Task: estimate the PBEsol result for CoRhPt4 intermetallic in Cmmm, No. 65.
Answer: E_form 0.0 eV/atom

Q: What does HSE06 give for LaAgAuGa2 intermetallic in P4/nmm, No. 129?
A: The B0 is 83 GPa.